Simulation summary

At the r²SCAN molecular dynamics level, one impact of a neutral 25 eV Ar atom on bare non-crystalline InGaZnO₄ (impact along the surface normal, aimed at 0.1 Å from the centre of the broadest gap between the top-lying atoms, b = 1.13 Å relative to O 1.8 Å below the top and b = 1.83 Å relative to Zn 2.4 Å below the top, slab at 0 K, depths from the host's highest atom, sign negative above it) (remark: the total energy wasn't well conserved; one trajectory, not a mean; a learned potential made the glass) shows a kinetic energy of the projectile (at 43.9 fs) of 10.59 eV, a kinetic energy of the projectile (at 53 fs) of 10.18 eV, a kinetic energy of the projectile (at 74.9 fs) of 0.73 eV, a kinetic energy of the projectile (at 110.2 fs) of 1.77 eV, a kinetic energy of the projectile (at 193.8 fs) of 1.84 eV and a kinetic energy of the projectile (at 298 fs) of 1.72 eV.
At the r²SCAN+rVV10 level, a free-standing (001) film of 6 cation layers cut from monoclinic (P21/c) HfO2 (2×1 cell, bare, doped with 2 Nd for Hf and 1 O vacancy per 53 Å² cell, dopants in the outermost cation layer) (remark: this method missed its lab check; includes a lasting rearrangement of the host; the doped film is only metastable with the dopants in the middle) shows a segregation energy from the film's middle (negative if favorable) of -1.602 eV per Nd.
According to G0W0@ωB97X-D3(BJ)//ωB97X-D3(BJ), gaseous Ge(dmamp) (name: (1-dimethylamino-2-methyl-2-propoxo)germanium) (remark: not checked against measurements) has a binding energy of occupied level 19 (counted from the highest, with levels of like energy grouped) of 17.4 eV, a binding energy of occupied level 20 (counted from the highest, with levels of like energy grouped) of 18.3 eV, a binding energy of occupied level 21 (counted from the highest, with levels of like energy grouped) of 20.6 eV, a binding energy of occupied level 22 (counted from the highest, with levels of like energy grouped) of 22.3 eV, a binding energy of occupied level 23 (counted from the highest, with levels of like energy grouped) of 23.1 eV and a binding energy of occupied level 24 (counted from the highest, with levels of like energy grouped) of 23.7 eV.
At the optB86b-vdW on r²SCAN geometries level, Rh diffusing by the vacancy mechanism in RuTi (Pm3̄m) (occupying the Ru lattice site, associated with a missing Ru atom) (remark: the same calculation in r2SCAN missed its lab check; an upper bound) shows an activation energy of diffusion at a fixed vacancy concentration of 3.98 eV.
According to r²SCAN+rVV10, the etch step (*N)2(*NH)SiF + HCl(g) → (*N)(*NH)SiClF + *NH (HCl breaking the Si-N back bond (to *N)) on NH₂/NH-terminated a-Si₃N₄ (4.3 NH₂ nm⁻², 4.3 NH nm⁻²) (Si center, neighbors before reaction F (1.61 Å), N (1.70 Å), N (1.78 Å) and N (1.82 Å), scission of the 1.78 Å bond, 1.16 nm² cell) (remark: not checked against measurements; its edge-sharing tetrahedra may be unusually reactive; one patch of a glass that a learned potential made; one site of one small amorphous model; the surface is metastable, as it has a lower form) has a reaction energy (from the separated reactants to the product) of -0.89 eV.
At the r²SCAN ΔSCF on r²SCAN+rVV10 geometries level, a surface Hf atom (bonded to 5 O and N, and to Cl of the adsorbate; 1.2 Å below the adsorbate-free surface's top heavy atom) beside reacted HCl (split into Cl (on Hf) and H (on O)) on aminated monoclinic HfO2(001), with 3.8 bridging NH2 and 3.8 bridging OH per nm² (coverage 0.95 per nm²) (remark: its lab check passed, but had no case like this; the surface is metastable, as it has a lower form; other products may be lower; less sure for a transition metal in a compound) shows a core-level Hf 4f7/2 binding-energy shift (relative to the substrate's own line) of 0.19 eV, an initial-state part of the Hf 4f7/2 shift (relative to the substrate's own line) of 0.08 eV and a final-state (screening) part of the Hf 4f7/2 shift (relative to the substrate's own line) of 0.11 eV.
At the harmonic transition-state theory on rev-vdW-DF2 level, the reaction Ta(CH3)(NH)Cl2* → Ta(CH3)Cl2* + NH* on N-terminated ε-TaN(10-11) (remark: this method missed its lab check on barriers; the saddle has no imaginary mode on a rigid slab; the barrier may be far too high, as the path may not begin at the reactant's lowest pose) shows a log10 of the forward rate constant in s⁻¹ (200 °C) of 4.7, a log10 of the forward rate constant in s⁻¹ (300 °C) of 6.0, a log10 of the forward rate constant in s⁻¹ (400 °C) of 6.9 and a log10 of the backward rate constant in s⁻¹ (300 °C, per site at unit coverages) of 5.6.
According to ωB97M-V/SMD//B3LYP-D4, the second transition state in the aqueous cleavage of the Si-C bond of Si(OH)F2-CH2SiH3 (a cluster model of SiC or SiCO) by H3PO4 (3 further explicit waters, etchant at 1 mol/L, associative path; at this point: Si-C breaks and 2 H transfers) has a Si-C Wiberg bond order (bond to the leaving group) of 0.52, an intrinsic atomic orbital charge on the central Si of 1.93 e and an intrinsic atomic orbital charge on the leaving C of -1.10 e.
At the PBE0-D3(BJ)//ωB97X-D3(BJ) level, the gas-phase abstraction SiH(N(CH3)2)3 + NH2 → SiH(N(CH2)(CH3))(N(CH3)2)2 + NH3 shows a reaction enthalpy at 298 K of -68.7 kJ/mol.
According to PBEsol ΔSCF on r²SCAN+rVV10 geometries, a C atom (in a molecule with no bond to the surface; bonded to H, C and N; one of 2 alike) of intact adsorbed imidazole on amorphous SiO₂ surface at a coverage of 4.1 OH per nm² (surface coverage 0.69 nm⁻²) (remark: not checked against measurements; one small patch, and a learned potential made the glass; the surface is metastable, as it has a lower form) has a core-level C 1s binding-energy shift (relative to C bonded to H, C and N in gaseous imidazole, a mean over 2 such atoms) of -0.34 eV.
According to harmonic transition-state theory on rev-vdW-DF2, CH₃CCH_ads → CH₃CC_ads + H_ads on aluminum-terminated Ni₂Al₃(101̄1) (remark: this method missed its lab check on barriers) has a log10 of the forward rate constant in s⁻¹ (200 °C) of -0.8, a log10 of the forward rate constant in s⁻¹ (300 °C) of 1.7, a log10 of the forward rate constant in s⁻¹ (400 °C) of 3.5, a log10 of the backward rate constant in s⁻¹ (300 °C, per site at unit coverages) of 4.4 and a log10 of the reaction probability per collision from the gas (300 °C) of 0.0.
According to HSE06 on r²SCAN+rVV10 geometries, an α-In₂Se₃-type monolayer of AlGaS₂Se with S-Al-Se-Ga-S stacking from the bottom (fixed-lattice uniform reversal, polar form with bottom tetrahedral metal) (remark: not checked against measurements; not at this method's own saddle) has a switching barrier (from the polar form) of 6.64 meV per 5-atom cell.
According to optB86b-vdW on r²SCAN geometries, Os migration by the vacancy mechanism in ZrC (Fm-3m) (on C's site, paired with a vacancy of C) (remark: not checked against measurements) has a solute-vacancy binding energy (positive if they attract) of 0.62 eV.
According to r²SCAN, CdTe (F-43m) (in shear on (110) along [1-10], other stresses relaxed) has a volume change (at 42% shear strain) of -7.3 % and a volume change (at 45.5% shear strain) of -8.5 %.
According to HSE06, an As vacancy near the interface of Al₂O₃ on cation-terminated In₀.₅Ga₀.₅As(001) (d = 4.9 Å from interface 1 on the In₀.₅Ga₀.₅As side, upper In₀.₅Ga₀.₅As (001) face with cation termination contacting Al₂O₃, 2×Ga + 2×In coordination) (remark: one site in one model; one charge is only metastable; includes a wider rearrangement of the stack; this method missed its lab check) has a transition level above valence band of amorphous Al2O3 (-1/-2) of 3.56 eV and a transition level below conduction band of amorphous Al2O3 (-1/-2) of 1.88 eV.
According to r²SCAN+rVV10, the reaction Al* + 3 F* + 3 SiBr4(g) → Al vacancy + AlBr3(g) + 3 SiFBr3(g) at a top Al atom (originally bonded to 5 F) on α-AlF3(11-20) (1.39 nm² cell) (remark: this method missed its lab check on which materials etch) has an overall reaction energy per atom removed of 3.30 eV.